Compound	Symmetry	Case	Functional	Remark	Result
monoclinic HfO2	P21/c	Si on Hf's site next to Sn on Hf's site, charge -1, spin 1/2, about C1 symmetry, nucleus: O with 1 Si at 1.67 Å and 2 Hf at 2.35 to 2.45 Å, 2.86 Å from the atom with the most spin	DD-PBE0 on HSE06 geometries	this charge is never the stable one	isotropic ¹⁷O hyperfine coupling a -52.5 MHz; axial ¹⁷O hyperfine coupling b (A∥ = a + 2b) -4.58 MHz; quadrupole coupling eQVzz/h of ¹⁷O -5.39 MHz; net spin on the atom (in its Voronoi cell) 0.050 electrons
ligand exchange [Al(C$_{2}$H$_{4}$NO$_{2}$)(H$_{2}$O)$_{4}$]²⁺ + C$_{2}$H$_{4}$NO$_{2}$⁻ ⇄ [Al(C$_{2}$H$_{4}$NO$_{2}$)$_{2}$(H$_{2}$O)$_{2}$]⁺ + 2 H$_{2}$O in aqueous medium	-	ligand, in any protonation state: glycinate	LC-ωPBE-D3(BJ)/SMD//B3LYP-D4 with no outer waters	the same calculation in ωB97M-V/SMD missed its lab check; the method's mean absolute error on like measurements is 10.4 log units	log10 of the binding constant at 25 °C 18.9